When Al_{Ta} in cubic TaKO3 (site fraction 1/8) is calculated with PBEsol (remark: doubtful: the moment doesn't fit the electron count, so bands are partly filled on this k-mesh), the calculated widest gap near the Fermi level is 1.931 eV and the calculated gap between filled and empty levels is 0.000 eV. When undoped TaKO3 (perovskite, cubic, Pm-3m) is measured, the band gap is 3.62 eV (286 K, second of two analyses, Faraday effect).

We ran HISS on the (010) facet of Zn5RhY6 (Cmmm, No. 65) (22.2 Å thick) (remark: doubtful: it includes the strain energy of another functional's geometry) and found that its surface energy is 1.24 J/m².